Calculated properties

Task: estimate the r²SCAN result for F substituting for O in a TiN(001)/monoclinic HfO2(010)/TiN(001) stack (mixed Hf/Ti site (3 Hf, 1 Ti), 2.1 Å from the electrode's outermost plane at interface 1, 9.4×10¹³ cm⁻²) (remark: one site in one model; includes another atom's leaving its site).
Answer: number of Bader electrons that the electrode gains from the defect 0.52, length of the F atom's shortest bond, to Hf 2.1 Å and Bader charge of the F atom -0.79 e